{"formula": "tetragonal InTlTe₂", "xc": "DFT-HSE06", "calculated smallest direct gap [eV]": 1.10}
{"formula": "tetragonal TiLiO₂", "sg": "I4₁/amd, tetragonal", "xc": "DFT-HSE06", "calculated smallest direct gap [eV]": 0.96}